DFT results

When an O vacancy holding one H (charge 0; as H on metal; the missing O was bonded to 2 In and 1 Zn; nearest metals In at 1.8 Å, In at 2.0 Å, In at 2.6 Å, Ga at 3.2 Å and Ga at 3.3 Å) in a-InGaZnO4 (cooling rate 270 K/ps) is calculated with LAK on r2SCAN geometries (remark: not checked against measurements; a learned potential made the glass; this form is never the stable one in HSE06), the standard deviation of the whole ESR pattern from In, Ga and H hyperfine splittings is 445.9 mT, the standard deviation of the whole ESR pattern from In, Ga and H hyperfine splittings (without the nucleus that adds most) is 46.2 mT and the participation ratio of the spin (as a share of a cell of about 170 atoms) is 0.037.
We ran LAK on r2SCAN geometries on an O vacancy holding one H (charge 0; as H on metal; the missing O was bonded to 3 Ga; nearest metals Ga at 1.8 Å, Ga at 1.8 Å, Ga at 1.9 Å, Ga at 3.1 Å and Ga at 3.7 Å) in am-Ga2O3 (remark: not checked against measurements; a learned potential made the glass; this form is never the stable one in HSE06) and found that its standard deviation of the whole ESR pattern from In, Ga and H hyperfine splittings is 101.1 mT, its standard deviation of the whole ESR pattern from In, Ga and H hyperfine splittings (without the nucleus that adds most) is 9.3 mT and its participation ratio of the spin (as a share of a cell of about 180 atoms) is 0.031.
We ran DFT (r2SCAN) on an O vacancy holding one H (charge 0; as H on metal; the missing O was bonded to 1 In and 3 Zn; nearest metals Zn at 1.7 Å, In at 1.9 Å, Zn at 2.1 Å, Zn at 2.6 Å and Zn at 3.5 Å) in non-crystalline In–Ga–Zn oxide with [In]:[Ga]:[Zn] = 1:1:2 (remark: not checked against measurements; a learned potential made the glass; it may ionize in a larger cell; this form is never the stable one in HSE06) and found that its standard deviation of the whole ESR pattern from In, Ga and H hyperfine splittings is 591.4 mT, its standard deviation of the whole ESR pattern from In, Ga and H hyperfine splittings (without the nucleus that adds most) is 25.3 mT and its participation ratio of the spin (as a share of a cell of about 160 atoms) is 0.041.
We ran HSE06 on r2SCAN geometries on an O vacancy (charge +1; the missing O was bonded to 3 Ga and 1 Zn; nearest metals Ga at 1.6 Å, Ga at 1.9 Å, Zn at 2.6 Å, Ga at 2.8 Å and Ga at 3.6 Å) in a-Ga-Zn-O (cation ratio Ga:Zn = 5:1) (remark: not checked against measurements; a learned potential made the glass; this form is never the stable one in HSE06) and found that its standard deviation of the whole ESR pattern from In, Ga and H hyperfine splittings is 49.4 mT, its standard deviation of the whole ESR pattern from In, Ga and H hyperfine splittings (without the nucleus that adds most) is 26.9 mT and its participation ratio of the spin (as a share of a cell of about 170 atoms) is 0.039.
We ran DFT (r2SCAN) on an O vacancy holding one H (charge 0; as H on metal; the missing O was bonded to 1 In and 2 Zn; nearest metals Zn at 1.8 Å, Zn at 1.8 Å, In at 2.6 Å, Ga at 3.3 Å and Ga at 3.7 Å) in non-crystalline In–Ga–Zn oxide with [In]:[Ga]:[Zn] = 1:2:1 (remark: not checked against measurements; a learned potential made the glass; this form is never the stable one in HSE06) and found that its standard deviation of the whole ESR pattern from In, Ga and H hyperfine splittings is 832.0 mT, its standard deviation of the whole ESR pattern from In, Ga and H hyperfine splittings (without the nucleus that adds most) is 7.7 mT and its participation ratio of the spin (as a share of a cell of about 170 atoms) is 0.026.